{"compound": "BiSbTe3", "space_group": "P2/m", "system": "Zr on Bi's site, an ordered alloy", "method": "DD-RSH-CAM", "remark": "a further charge may be stable; this method missed its lab check", "highest stable charge [e]": 1, "lowest stable charge [e]": 0.00}
{"compound": "GeSi3", "space_group": "P-4m2, #115", "system": "Co_i center, alloy with an ordered atomic arrangement", "method": "DD-RSH-CAM", "remark": "a lower state may be missing; a further charge may be stable; this method missed its lab check", "highest stable charge [e]": 1, "lowest stable charge [e]": 0.00}